Calculations on PtPdTeSe3(010) (Pc, #7) (d_slab = 12.0 Å) with PBEsol yield an E_vac − EF of 4.77 eV.
Calculations on Ti2RuSi2(100) (P4/mbm, #127) (d_slab = 12.3 Å) with N12 yield an E_vac − EF of 4.01 eV.
Calculations on ordered Ta0.5Nb1.5C(100) (Pmn21, #31) (d_slab = 9.2 Å) with HSE06 yield an E_vac − EF of 3.22 eV.
Calculations on the (10-10) surface of Zr2Co3Al (P63/mmc) (13.1 Å film) with r²SCAN yield an E_vac − EF of 3.78 eV.
Calculations on PtZnIn(110) (F-43m, #216) (d_slab = 4.3 Å) with HSE12s+SOC yield an E_vac − EF of 4.41 eV.
Calculations on Mg2GaGe(010) (P21/m, #11) (d_slab = 6.0 Å) with LDA yield an E_vac − EF of 4.28 eV.
With SG4, we obtain for a (11-20) slab of Zr2InN (~10 Å thick, indexed on the ordered crystal's axes) an E_vac − EF of 3.24 eV.
Calculations on NbMo3(110) (Fm-3m, #225) (d_slab = 11.2 Å) with HSE06 yield an E_vac − EF of 4.48 eV.
Calculations on NiAu5Cu6(010) (Cmmm, #65) (d_slab = 5.8 Å) with HSE06 (remark: doubtful) yield an E_vac − EF of 4.68 eV.
Calculations on LaZrSi(100) (P4/nmm, #129) (d_slab = 10.6 Å) with AM05 yield an E_vac − EF of 2.40 eV.
Calculations on the (110) surface of CsCl-type LaTl (Pm-3m) (13.9 Å film) with r²SCAN yield an E_vac − EF of 3.14 eV.
With PBEsol, we obtain for ZrCr6Ge6(10-11) (P6/mmm, #191) (d_slab = 11.5 Å) an E_vac − EF of 4.64 eV.